Calculated properties

r2SCAN+rVV10 gives Tl3SbTeS2 (space group Cm, monoclinic) a ρ of 7.29 g/cm3, an energy above the convex hull of competing phases of 42 meV per atom and a crystal binding energy relative to isolated atoms of 2.99 eV per atom.

r2SCAN meta-GGA predicts that PdSbO4 (space group P21/c) has a formation energy from the elements of -1.05 eV per atom.

HSE06 with spin-orbit coupling predicts that LiInS2 (space group Pna21) has an offset of the lowest direct bandgap above the fundamental bandgap (HSE06 hybrid functional with spin–orbit interaction) of 0.00 eV and a HSE06 energy gap without minus with spin-orbit interaction of 0.03 eV.

r2SCAN meta-GGA predicts that RbHf4Zr2N7 (space group R-3m, rhombohedral) has a net magnetic moment μ of 0.00 μB per atom.

r2SCAN+U predicts that Rb2Ba4Mn5TeO18 (space group R-3m) has a V/N of 13.3 A^3/atom.

RPBE gives the (001) facet of Ni13Cu2Ge5 (space group P4/m, tetragonal) (slab: large) a DFT (RPBE) adsorption energy for H* of -0.63 eV, a DFT (RPBE) adsorption energy for Cl* of -1.72 eV and a difference in energy of adsorption (H minus Cl) at the GGA-RPBE level of 1.09 eV.

r2SCAN meta-GGA predicts that La2HfO5 (space group Pnma, orthorhombic) has a ρ of 6.79 g/cm3, an energy above the convex hull of competing phases of 30 meV per atom and a crystal binding energy relative to isolated atoms of 7.32 eV per atom.

r2SCAN+rVV10 predicts that Li2Ba2AgAsTe2 (space group P-3m1, trigonal) has a V/N of 29.3 A^3/atom.

r2SCAN meta-GGA gives Ru2ZrAl (space group P4/mmm, tetragonal) a formation energy from the elements of -0.74 eV per atom.

DFT (r2SCAN) predicts that orthorhombic YVO3 (start: r²SCAN) has a band gap of the r2SCAN starting point for G0W0 of 0.30 eV.

In the lab, GeS (alpha-SnS type, Pnma) shows a bulk modulus of 40.7 GPa. r2SCAN+rVV10 gives GeS (space group Pm) a bulk modulus K of 33 GPa.

r2SCAN meta-GGA gives a H interstitial (H_i) in purple gold (AuAl2) a binding energy Eb of one inserted H atom of -1.05 eV and a lattice volume expansion due to a single hydrogen interstitial of 4.7 Å3.

r2SCAN meta-GGA predicts that the (11-20) facet of TiMnCoNiSb2 (space group R3m, rhombohedral) has an E_surf of 1.51 J/m2.

r2SCAN meta-GGA predicts that ZrCoSi (space group Pnma) (remark: the magnetic order is undecided) has a net magnetic moment μ of 0.27 μB per atom.

r2SCAN meta-GGA gives K2HfGeO5 (space group P4/nmm) a net magnetic moment μ of 0.00 μB per atom.

r2SCAN meta-GGA gives the (0001) facet of SrZr3C2N2 (space group R-3m, rhombohedral) an E_surf of 1.53 J/m2.

G0W0 from r2SCAN gives CsRbCuAs (space group Pmn21) (start: r²SCAN) a G0W0-corrected r2SCAN minimum direct band gap of 1.14 eV and a r2SCAN-based G0W0 direct–fundamental gap difference of 0.00 eV.

HSE06 hybrid DFT gives CuIn8Ga7Al16O48 (space group P2, monoclinic) a formation energy from the elements of -2.32 eV per atom.

HSE06 hybrid DFT predicts that CaWO4 (space group I41/a, tetragonal) has a calculated energy band gap of 5.69 eV.

r2SCAN meta-GGA gives Ba4Zn2O (space group P4/nmm, tetragonal) a V/N of 39.0 A^3/atom.

r2SCAN meta-GGA predicts that ScReO5 (space group Pnma, orthorhombic) has a ρ of 3.75 g/cm3 and a crystal binding energy relative to isolated atoms of 6.08 eV per atom.

r2SCAN meta-GGA predicts that ZrOsB (space group P-62m, hexagonal) has a bulk modulus K of 261 GPa.

r2SCAN+rVV10 predicts that Rb3Ta3W13S32 (space group P-6, hexagonal) has a net magnetic moment μ of 0.00 μB per atom.

r2SCAN meta-GGA gives BiAuO2 (space group P2/c, monoclinic) a formation energy from the elements of -0.77 eV per atom.